Task: estimate the PBE result for Ta1 W1 (space group Cmmm) (uniaxial strain ∥ [001]: -1.5%).
Answer: largest Ta–ligand distance in the first coordination shell 2.835 Å and average strain perpendicular to the loading direction 0.585 %

Q: What does r2SCAN give for TaNb3As2P2 (space group Pmm2) (+1.2% uniaxial strain along [001])?
A: The largest Ta–ligand distance in the first coordination shell is 2.608 Å and the average strain perpendicular to the loading direction is -0.310 %.

Task: estimate the PBE result for Li2 Nb1 O6 Ta1 (space group C2) (+0.75% equibiaxial strain in (001)).
Answer: largest Ta–ligand distance in the first coordination shell 2.073 Å and strain perpendicular to the (001) plane 0.427 %

Q: What does PBE give for ScSr2TaO6 (space group Pmm2) (+1% uniaxial strain along [100]) (remark: doubtful)?
A: The largest Ta–ligand distance in the first coordination shell is 2.080 Å.

Q: What does PBE give for TaW2 (space group Fmmm)?
A: The largest Ta–ligand distance in the first coordination shell is 2.811 Å.

Q: What does PBEsol give for O8 Sc1 Ta2 Y1 (space group P2) (-1.6% equibiaxial strain in (001))?
A: The largest Ta–ligand distance in the first coordination shell is 2.176 Å and the strain perpendicular to the (001) plane is 1.039 %.

Task: estimate the PBEsol result for Ta2O5 (space group Pmmn).
Answer: largest Ta–ligand distance in the first coordination shell 2.194 Å

Task: estimate the PBEsol result for C3 Nb1 Ta2 (space group Immm) (uniaxial strain ∥ [100]: -3.6%).
Answer: largest Ta–ligand distance in the first coordination shell 2.232 Å and average strain perpendicular to the loading direction 0.947 %

Task: estimate the PBEsol result for DyTaO4 (space group P2/c) (-2% uniaxial strain along [010]) (remark: not the ground state).
Answer: largest Ta–ligand distance in the first coordination shell 2.187 Å and average strain perpendicular to the loading direction 0.492 %

Q: What does PBE give for Se5 Ta2 (space group Cmmm) (external pressure of 1 GPa)?
A: The largest Ta–ligand distance in the first coordination shell is 2.654 Å and the volume change is -1.688 %.

Q: What does PBE give for Bi1 O6 Pb2 Ta1 (space group Amm2) (+2.4% equibiaxial strain in (001))?
A: The largest Ta–ligand distance in the first coordination shell is 1.953 Å and the strain perpendicular to the (001) plane is -4.493 %.

Q: What does PBE+D3(BJ) give for S2 Se2 Ta1 Ti1 (space group C2/m) (-1.5% equibiaxial strain in (100))?
A: The largest Ta–ligand distance in the first coordination shell is 2.565 Å and the strain perpendicular to the (100) plane is 0.637 %.

Q: What does PBE give for TaNbO5 (space group Cmcm) (at 4 GPa)?
A: The largest Ta–ligand distance in the first coordination shell is 1.958 Å and the volume change is -4.377 %.

Task: estimate the PBEsol result for Al2 Pt1 Ta1 (space group Pmc21) (uniaxial strain ∥ [001]: +1%).
Answer: largest Ta–ligand distance in the first coordination shell 2.959 Å and average strain perpendicular to the loading direction -0.328 %

Q: What does r2SCAN give for C1 N1 Ta2 W2 (space group P2/m) (uniaxial strain ∥ [100]: +1.5%)?
A: The largest Ta–ligand distance in the first coordination shell is 2.166 Å and the average strain perpendicular to the loading direction is -0.583 %.

Task: estimate the PBE result for C2 Ta1 Zr1 (space group Pmm2) (-1% equibiaxial strain in (010)).
Answer: largest Ta–ligand distance in the first coordination shell 2.284 Å and strain perpendicular to the (010) plane 0.559 %